DFT results

- CaMgNi4 (F-43m, cubic): DFT (r2SCAN) density 5.93 g/cm³, energy above competing phases 7 meV/atom, cohesive energy 3.87 eV/atom, states at Fermi level 0.71 per eV per atom
- SmNiBi2 (I4/mmm): DFT (r2SCAN) density 10.48 g/cm³, energy above competing phases 60 meV/atom, states at Fermi level 0.56 per eV per atom
- NdOCl (P4/nmm): DFT-LDA density 6.20 g/cm³
- Ba2CdTeO6 (Fm-3m): r2SCAN+rVV10 density 7.00 g/cm³, energy above competing phases -77 meV/atom, cohesive energy 4.79 eV/atom
- Re47In (P-62m, hexagonal): DFT (r2SCAN) density 20.74 g/cm³, energy above competing phases 33 meV/atom, states at Fermi level 0.77 per eV per atom
- scheelite calcium wolframate: rev-vdW-DF2 density 6.11 g/cm³, energy above competing phases -119 meV/atom [measured: density 6.11 g/cm³ (scheelite, specific gravity of mineral)]
- Cs2Mg2(SO4)3 (P213, cubic): DFT (r2SCAN) density 3.83 g/cm³, energy above competing phases -18 meV/atom, cohesive energy 4.60 eV/atom
- In2CrGeO8 (Amm2): DFT (r2SCAN) density 5.03 g/cm³, cohesive energy 4.66 eV/atom
- YReB2 (Pnma, orthorhombic): r2SCAN+rVV10 density 9.81 g/cm³, energy above competing phases -8 meV/atom, cohesive energy 6.82 eV/atom, states at Fermi level 0.12 per eV per atom
- CsPt2Ge2 (I4/mmm, tetragonal): DFT (r2SCAN) density 8.79 g/cm³, cohesive energy 4.46 eV/atom, states at Fermi level 0.50 per eV per atom
- Ir2Si (Fm-3m, cubic): DFT (r2SCAN) density 15.52 g/cm³, cohesive energy 6.84 eV/atom, states at Fermi level 0.785 per eV per atom [measured: Ir2Si (Pnma): density 17.066 g/cm³ (X-ray)]
- zinc(II) chloride (R-3m, rhombohedral): rev-vdW-DF2 density 3.54 g/cm³, energy above competing phases 33 meV/atom [measured: ZnCl2 (phase not stated): density 2.907 g/cm³ (298 K)]
- NiAs-type manganese monoarsenide: DFT (r2SCAN) density 6.21 g/cm³, energy above competing phases -72 meV/atom, cohesive energy 3.50 eV/atom, states at Fermi level 0.40 per eV per atom [measured: density 6.18 g/cm³]
- TbAuGe (P63mc): DFT (r2SCAN) density 11.32 g/cm³, energy above competing phases -102 meV/atom, states at Fermi level 0.13 per eV per atom
- MgHg2 (I4/mmm, tetragonal): DFT (PBE) density 10.34 g/cm³, energy above competing phases 14 meV/atom, cohesive energy 0.75 eV/atom, states at Fermi level 0.28 per eV per atom
- Y2CoGe6 (Amm2): DFT (r2SCAN) density 6.48 g/cm³, cohesive energy 4.50 eV/atom, states at Fermi level 0.43 per eV per atom
- Bi2ClF5 (Immm): DFT (r2SCAN) density 7.14 g/cm³, energy above competing phases 18 meV/atom
- Bi2ThO4Cl2 (I4/mmm): r2SCAN+D4 density 8.35 g/cm³, energy above competing phases 36 meV/atom
- LiPt3B (P-62m, hexagonal): DFT (r2SCAN) density 15.24 g/cm³, energy above competing phases 129 meV/atom, cohesive energy 5.39 eV/atom, states at Fermi level 0.32 per eV per atom
- RbYNi4As4 (P4/nmm, tetragonal): DFT (r2SCAN) density 6.26 g/cm³, energy above competing phases 36 meV/atom, cohesive energy 4.12 eV/atom, states at Fermi level 0.48 per eV per atom
- Cs2CF6 (P-4): DFT (r2SCAN) density 3.36 g/cm³, energy above competing phases 34 meV/atom, cohesive energy 3.93 eV/atom
- NaMgIrH6 (F-43m, cubic): DFT (r2SCAN) density 5.14 g/cm³, energy above competing phases 22 meV/atom, cohesive energy 3.11 eV/atom
- Lu2Ni2I (P63/mmc, hexagonal): DFT (r2SCAN) density 8.90 g/cm³, energy above competing phases 82 meV/atom, cohesive energy 4.51 eV/atom, states at Fermi level 0.74 per eV per atom
- ZrGeAs (P4/nmm, tetragonal): r2SCAN+rVV10 density 7.05 g/cm³, energy above competing phases 52 meV/atom, cohesive energy 5.22 eV/atom, states at Fermi level 0.30 per eV per atom